First-principles data

* bcc In (1 1 0), 7.9 Å film: GGA-PBEsol surface energy per unit area 0.4 J m⁻²; vs measured: In (phase not stated): mean surface energy 0.674 J/m² (high temperature, printed temperature unit doubtful)
* CuPt-ordered InAlP2 in R3m, (11-20) surface, 12.1 Å film: rVV10 (remark: doubtful: it includes the strain energy of another functional's geometry) surface energy per unit area 0.9 J m⁻²
* MgAg2 in C2/m, (110) surface, 11.9 Å film: PET-OMat-S (machine-learned potential) surface energy per unit area 0.8 J m⁻²
* CrSi₂ (1 1 0) in I4/mmm, 10.9 Å film: r²SCAN (remark: doubtful: it includes the strain energy of another functional's geometry) surface energy per unit area 2.2 J m⁻²
* B27 TiSi (0 0 1), 10.0 Å film: GGA-PBE surface energy per unit area 2.4 J m⁻²
* Ba₂Si₃Ge (0 1 0) in Imm2, 9.4 Å film: GGA-PBEsol surface energy per unit area 0.8 J m⁻²
* L10 FePd (1 1 0), 3.8 Å film: AM05 (remark: doubtful: it includes the strain energy of another functional's geometry) surface energy per unit area 2.2 J m⁻²
* AuCuSn₈ (0 1 0) in C222, 11.6 Å film: MACE-MPA-0 (machine-learned potential) surface energy per unit area 0.3 J m⁻²
* rocksalt PbTe (1 1 0), 9.3 Å film: PET-MAD-S 1.6 (machine-learned potential) surface energy per unit area 0.3 J m⁻²
* GeSiN₂O (0 1 0) in Cm, 6.0 Å film: PBE+D3(BJ) (remark: doubtful: it includes the strain energy of another functional's geometry) surface energy per unit area 2.0 J m⁻²
* rocksalt CaS (0 0 1), 8.5 Å film: GGA-PBE surface energy per unit area 0.5 J m⁻²
* LiGaS₂ (11-20) in R3m, 5.4 Å film: GGA-PBE surface energy per unit area 0.3 J m⁻²
* tetragonal rutile VO₂ (0 0 1), 5.7 Å film: GGA-PBE surface energy per unit area 1.0 J m⁻²
* In₂CS (11-20) in R3m, 3.8 Å film: GGA-PBE (remark: doubtful: it includes the strain energy of another functional's geometry) surface energy per unit area 0.6 J m⁻²
* TiVO₄ (1 0 0) in I-4m2, 5.6 Å film: GGA-PBE surface energy per unit area 0.5 J m⁻²
* W in Im-3m, (110) surface, 9.0 Å film: GGA-PBE surface energy per unit area 3.3 J m⁻²; vs measured: W (Im-3m): mean surface energy 2.8 J/m² (crystal-vapor)
* NaLi₂H₃ (10-10) in P-3m1, 7.9 Å film: GGA-PBEsol surface energy per unit area 0.8 J m⁻²
* MnP-type VAs (1 0 0) in Pnma, 11.7 Å film: GGA-PBEsol (remark: doubtful: it includes the strain energy of another functional's geometry) surface energy per unit area 2.5 J m⁻²
* TiWC₂ (11-20) in R-3m, 6.0 Å film: r²SCAN+rVV10 (remark: doubtful: it includes the strain energy of another functional's geometry) surface energy per unit area 3.6 J m⁻²
* TaNbC2 in P4/mmm, (110) surface, 6.6 Å film: LDA surface energy per unit area 1.9 J m⁻²
* InGaZnO₄ (11-20) in R3m, 5.0 Å film: vdW-DF (remark: doubtful: it includes the strain energy of another functional's geometry) surface energy per unit area 1.2 J m⁻²
* In4GaTe5 in C2/m, (100) surface, 12.4 Å film: r²SCAN (remark: doubtful: it includes the strain energy of another functional's geometry) surface energy per unit area 0.3 J m⁻²
* Al₃AsSb₂ (0 1 0) in Imm2, 12.7 Å film: GGA-PBEsol surface energy per unit area 0.6 J m⁻²
* MgZn₂O₃ (1 0 0) in C2/m, 4.5 Å film: SevenNet-l3i5 (machine-learned potential) surface energy per unit area 1.8 J m⁻²